DFT results

tetragonal Mn-Co-Pt compound Mn3Co3Pt2 (space group P4mm)
functional: r2SCAN meta-GGA
remark: not the ground state
density of states within about 0.2 eV of the Fermi level: 0.533 states/eV per atom
spin polarisation near the Fermi level: -39.17 %
largest spin moment on one atom: 3.881 μB

orthorhombic WTiO4 (tungsten titanium oxide) (space group Cmmm), +1% (010) biaxial strain
functional: DFT (PBE)
density of states within about 0.2 eV of the Fermi level: 0.656 states/eV per atom
energy relative to the unstrained cell: 3.771 meV/atom
mean in-plane stress, positive in tension: 5.631 GPa

MnP-type NiSi (space group Pnma), -2% biaxial strain in the (001) plane
functional: DFT-LDA
density of states within about 0.2 eV of the Fermi level: 0.275 states/eV per atom
mean in-plane stress, positive in tension: -7.315 GPa

tetragonal BaSrIrO4 (barium strontium iridium oxide) (space group I4mm), +4.5% shear, axes [110] and [001]
functional: PW91
density of states within about 0.2 eV of the Fermi level: 0.533 states/eV per atom

trigonal Sn2PbSi (tin lead silicide) (space group P3m1), fixed Sn2GeSi cell
functional: DFT (PBE)
density of states within about 0.2 eV of the Fermi level: 0.210 states/eV per atom
mean Fermi velocity: 4.083 10⁵ m/s

trigonal Ge3C (space group P3m1), uniaxial strain ∥ [11-20]: -2.4%, transverse dimensions constant
functional: DFT-LDA
density of states within about 0.2 eV of the Fermi level: 0.165 states/eV per atom

hexagonal Ag-Cu-Al compound Ag4CuAl5 (space group P-6m2)
functional: DFT (PBE)
density of states within about 0.2 eV of the Fermi level: 0.261 states/eV per atom

tetragonal Fe-Co-Pd compound Fe5Co4Pd (space group P4/m)
functional: DFT-LDA
density of states within about 0.2 eV of the Fermi level: 1.036 states/eV per atom
spin polarisation near the Fermi level: -69.20 %
largest spin moment on one atom: 2.604 μB

hexagonal Ru-Ir compound RuIr (space group P-6m2), -2% (0001) biaxial strain
functional: r2SCAN+rVV10
density of states within about 0.2 eV of the Fermi level: 0.857 states/eV per atom
mean Fermi velocity: 5.935 10⁵ m/s
energy relative to the unstrained cell: 29.13 meV/atom
mean in-plane stress, positive in tension: -17.57 GPa

alpha-Ta
functional: DFT (PBE)
density of states within about 0.2 eV of the Fermi level: 1.351 states/eV per atom
mean Fermi velocity: 5.873 10⁵ m/s

Ag3Cu2CoSn2 (space group R3m)
functional: DFT (PBE)
density of states within about 0.2 eV of the Fermi level: 0.552 states/eV per atom
spin polarisation near the Fermi level: -51.78 %
largest spin moment on one atom: 1.463 μB

MgTe2 (space group P63/mmc)
functional: PBEsol+D3(BJ)
density of states within about 0.2 eV of the Fermi level: 0.180 states/eV per atom

W5Mo2 (space group I4/mmm), -1.2% biaxial strain in the (001) plane
functional: r2SCAN meta-GGA
density of states within about 0.2 eV of the Fermi level: 0.456 states/eV per atom

Cu3Au-type TiPt3
functional: DFT (PBE)
remark: doubtful
density of states within about 0.2 eV of the Fermi level: 0.352 states/eV per atom

TiPS4, sheet
functional: DFT-LDA
density of states within about 0.2 eV of the Fermi level: 0.411 states/eV per atom
spin polarisation near the Fermi level: 3.48 %
largest spin moment on one atom: 0.376 μB

orthorhombic SnGe (tin germanide) (space group Pmma), +1.5% shear, axes [100] and [010]
functional: PBE+D3(BJ)
remark: doubtful
density of states within about 0.2 eV of the Fermi level: 0.099 states/eV per atom

orthorhombic Mn-Pt-Ni compound MnPtNi2 (space group Cmmm)
functional: LAK
remark: not the ground state
density of states within about 0.2 eV of the Fermi level: 0.491 states/eV per atom
mean Fermi velocity: 4.562 10⁵ m/s
spin polarisation near the Fermi level: -41.06 %
largest spin moment on one atom: 3.790 μB

ZrSiCSn (space group P3m1)
functional: DFT (PBEsol)
density of states within about 0.2 eV of the Fermi level: 0.403 states/eV per atom

hexagonal HfN (hafnium nitride) (space group P6_3/mmc)
functional: DFT-LDA
density of states within about 0.2 eV of the Fermi level: 0.255 states/eV per atom

Pd2MnNiO4 (space group P2/m)
functional: DFT (PBEsol)
density of states within about 0.2 eV of the Fermi level: 0.454 states/eV per atom
spin polarisation near the Fermi level: -17.23 %
largest spin moment on one atom: 2.694 μB

AlCo (space group Pm-3m), on the lattice of TiCo
functional: vdW-DF-cx
density of states within about 0.2 eV of the Fermi level: 0.673 states/eV per atom
mean Fermi velocity: 2.671 10⁵ m/s
shear modulus (Hill average): 83.38 GPa
Young's modulus (Hill average): 202.4 GPa
elastic constant C11: 191.6 GPa
elastic constant C12: 81.04 GPa
experimental value: unstrained AlCo (B2, Pm-3m): Young's modulus 294 GPa

monoclinic GeSi2C2Sn (space group Cm), +0.75% (100) biaxial strain
functional: DFT-LDA
density of states within about 0.2 eV of the Fermi level: 0.089 states/eV per atom
energy relative to the unstrained cell: 1.546 meV/atom
mean in-plane stress, positive in tension: 2.247 GPa

trigonal PbGeCTe (space group P3m1), fixed PbGeCSe cell
functional: RPBE
density of states within about 0.2 eV of the Fermi level: 0.226 states/eV per atom
mean Fermi velocity: 12.75 10⁵ m/s

monoclinic ZrRuGe2Si2 (space group C2), uniaxial strain ∥ [010]: -3%, transverse dimensions constant
functional: DFT (PBEsol)
remark: doubtful: the average over energy may be far from the value at the Fermi level itself, and can even change the other way
density of states within about 0.2 eV of the Fermi level: 0.216 states/eV per atom